1. SiF₂I* → SiFI* + F* on the Si-terminated tetragonal WSi₂(112) surface: optB88-vdW//rev-vdW-DF2 (remark: the same calculation in rev-vdW-DF2 missed its lab check) E_a from the adsorbed reactant 0.44 eV
2. HCN(a) → CH(a) + N(a) on the Si-terminated (111) face of TiSi₂, Strukturbericht C54: rev-vdW-DF2 (remark: this method missed its lab check) E_a from the adsorbed reactant 1.04 eV, transition-state energy relative to the gas-phase reactant -0.65 eV
3. dissociation of adsorbed AlBr₃ into adsorbed AlBr₂ and Br on Mo(111): r²SCAN+rVV10//rev-vdW-DF2 (remark: the same calculation in rev-vdW-DF2 missed its lab check) E_a from the adsorbed reactant 0.22 eV, transition-state energy relative to the gas-phase reactant -4.41 eV
4. *CH₄ → *CH₃ + *H on Mo₅Si₃(110) (Si-terminated): rev-vdW-DF2 (remark: this method missed its lab check) E_a from the adsorbed reactant 1.07 eV, transition-state energy relative to the gas-phase reactant 0.92 eV
5. splitting of Al(CH₂CHCH₂)(CH₃)* into Al(CH₂CHCH₂)* + CH₃* on the mixed aluminum/rhodium-terminated RhAl(110) surface: optB88-vdW//rev-vdW-DF2 (remark: the same calculation in rev-vdW-DF2 missed its lab check) E_a from the adsorbed reactant 0.87 eV
6. elementary step CNH* + * → NH* + C* on Cu(111): rev-vdW-DF2 (remark: this method missed its lab check) E_a from the adsorbed reactant 2.65 eV
7. the reaction N2H4* → 2 NH2* on Rh(111) precovered with 3.0 CH2CHCH2 per nm², 1.01 nm² cell: r²SCAN+rVV10//rev-vdW-DF2 (remark: the same calculation in rev-vdW-DF2 missed its lab check on clean surfaces' barriers; the slab's lower magnetic state isn't used) E_a from the adsorbed reactant 0.40 eV, transition-state energy relative to the separately adsorbed products 1.99 eV, ΔE_a,app (covered − clean), with gas-phase reference states 0.46 eV
8. reaction TiCp(NH)Cl* → TiCpCl* + NH* on N/Ti-terminated TiN(100): r²SCAN+rVV10//rev-vdW-DF2 (remark: the same calculation in rev-vdW-DF2 missed its lab check) E_a from the adsorbed reactant 2.38 eV
9. decomposition of adsorbed Mo(NH)F₆ to adsorbed MoF₆ and NH over the Mo/N-terminated (001) surface of β-Mo₂N: r²SCAN+rVV10//rev-vdW-DF2 (remark: the same calculation in rev-vdW-DF2 missed its lab check; may include the slab's own magnetism) E_a from the adsorbed reactant 0.55 eV
10. conversion of surface-bound N₂H₄ to surface-bound NH₂NH and one H adatom on Ru(0001) with acac preadsorbed at an areal density of 1.9 nm⁻², 1.59 nm² cell, acac: acetylacetonate: optB88-vdW//rev-vdW-DF2 (remark: the same calculation in rev-vdW-DF2 missed its lab check on clean surfaces' barriers; the barrier may be far too high, as the path may not begin at the reactant's lowest pose) E_a from the adsorbed reactant 1.53 eV, transition-state energy relative to the separately adsorbed products 1.42 eV
11. the reaction CoH(PF3)4* → CoH(PF3)3* + PF3* on Co/Si-terminated CoSi(100): optB88-vdW//rev-vdW-DF2 (remark: the same calculation in rev-vdW-DF2 missed its lab check; only an estimate, as no saddle converged) E_a from the adsorbed reactant 0.47 eV, transition-state energy relative to the gas-phase reactant -0.48 eV
12. reaction iPr-amd* → CH3CH(CH3)NC(CH3)NC(CH3)CH3* + H* on Ni-terminated δ-Ni2Si(100) (axes b < a < c), iPr-amd: N,N'-diisopropylacetamidinate: rev-vdW-DF2 (remark: this method missed its lab check) E_a from the adsorbed reactant 0.95 eV
13. CH₃CH* → CH₃C* + H* on Si-terminated HfSi(210) (b < c < a): r²SCAN+rVV10//rev-vdW-DF2 (remark: the same calculation in rev-vdW-DF2 missed its lab check) E_a from the adsorbed reactant 1.15 eV
14. reaction cyclo[CH2CH2CH2CH2CH2CH2]* → cyclo[CH2CH2CH2CH2CH2CH]* + H* on Al-terminated γ-TiAl(110): r²SCAN+rVV10//rev-vdW-DF2 (remark: the same calculation in rev-vdW-DF2 missed its lab check; the slab's lower magnetic state isn't used) E_a from the adsorbed reactant 1.51 eV, transition-state energy relative to the gas-phase reactant 1.15 eV
15. SiH₂Cl₂* → SiH₂Cl* + Cl* on Si-terminated TiSi(210) (b < c < a): rev-vdW-DF2 (remark: this method missed its lab check; it probably has a faster way to split) E_a from the adsorbed reactant 0.14 eV, transition-state energy relative to the gas-phase reactant -1.38 eV
16. *CH₂N → *CH₂ + *N on Mo₃Si(110) (Si-terminated): optB88-vdW//rev-vdW-DF2 (remark: the same calculation in rev-vdW-DF2 missed its lab check) E_a from the adsorbed reactant 1.49 eV